* YMg4Pt5 (P4/mmm): r2SCAN width of the photon-energy range with hyperbolic dispersion 0.00 eV, average interband ε₂ between 800 and 2500 nm 33
* LaScIr2Ga2 (P-3m1): r2SCAN width of the photon-energy range with hyperbolic dispersion 0.00 eV, average interband ε₂ between 800 and 2500 nm 31
* Ta2Se (P4/nmm): r²SCAN+rVV10 width of the photon-energy range with hyperbolic dispersion 0.00 eV, average interband ε₂ between 800 and 2500 nm 37
* Y2Pd5Ga4 (Fmmm): r2SCAN width of the photon-energy range with hyperbolic dispersion 0.00 eV, average interband ε₂ between 800 and 2500 nm 40
* HfTi2C (Cmmm): r2SCAN width of the photon-energy range with hyperbolic dispersion 0.00 eV, average interband ε₂ between 800 and 2500 nm 25
* YNiGaAl3 (Cmcm): r2SCAN width of the photon-energy range with hyperbolic dispersion 0.00 eV, average interband ε₂ between 800 and 2500 nm 37
* LiAg5Br8 (I-4): r²SCAN+rVV10 width of the photon-energy range with hyperbolic dispersion 0.00 eV, average interband ε₂ between 800 and 2500 nm 4.8
* SrPdZn6 (P4/mmm): r2SCAN width of the photon-energy range with hyperbolic dispersion 0.00 eV, average interband ε₂ between 800 and 2500 nm 41
* Pd6SnTeS (I4mm): r2SCAN width of the photon-energy range with hyperbolic dispersion 0.00 eV, average interband ε₂ between 800 and 2500 nm 41
* Rh4In3Al (P4/mmm): r2SCAN width of the photon-energy range with hyperbolic dispersion 0.00 eV, average interband ε₂ between 800 and 2500 nm 25
* YSc5Pt6 (Cmmm): r2SCAN width of the photon-energy range with hyperbolic dispersion 0.00 eV, average interband ε₂ between 800 and 2500 nm 10
* YScCu2 (P4/mmm): r2SCAN width of the photon-energy range with hyperbolic dispersion 0.00 eV, average interband ε₂ between 800 and 2500 nm 33
* SrIr3Si2 (Imma): r2SCAN width of the photon-energy range with hyperbolic dispersion 0.00 eV, average interband ε₂ between 800 and 2500 nm 26
* Mg5Ag6Sn (Cmmm): r2SCAN width of the photon-energy range with hyperbolic dispersion 0.00 eV, average interband ε₂ between 800 and 2500 nm 42
* BaAg6In4 (P-6): r2SCAN width of the photon-energy range with hyperbolic dispersion 0.00 eV, average interband ε₂ between 800 and 2500 nm 46
* TiNi4P2 (P42/mnm): r2SCAN width of the photon-energy range with hyperbolic dispersion 0.00 eV, average interband ε₂ between 800 and 2500 nm 43
* VRu2Rh8 (C2/m): r2SCAN width of the photon-energy range with hyperbolic dispersion 0.00 eV, average interband ε₂ between 800 and 2500 nm 125
* Y3Sc (P63/mmc): r2SCAN width of the photon-energy range with hyperbolic dispersion 0.00 eV, average interband ε₂ between 800 and 2500 nm 26
* Ta2Co (I4/mcm): r2SCAN width of the photon-energy range with hyperbolic dispersion 0.00 eV, average interband ε₂ between 800 and 2500 nm 53
* La2Pd4InGe3 (P-4m2): r2SCAN width of the photon-energy range with hyperbolic dispersion 0.00 eV, average interband ε₂ between 800 and 2500 nm 29
* BaPtSb (I41md): r²SCAN+rVV10 width of the photon-energy range with hyperbolic dispersion 0.00 eV, average interband ε₂ between 800 and 2500 nm 17
* La2CuAg3Sn4 (P-4m2): r2SCAN width of the photon-energy range with hyperbolic dispersion 0.00 eV, average interband ε₂ between 800 and 2500 nm 25
* Y3Cu4Si4 (Immm): r2SCAN width of the photon-energy range with hyperbolic dispersion 0.00 eV, average interband ε₂ between 800 and 2500 nm 33
* Zr6Ge2Si (P-62m): r2SCAN width of the photon-energy range with hyperbolic dispersion 0.00 eV, average interband ε₂ between 800 and 2500 nm 29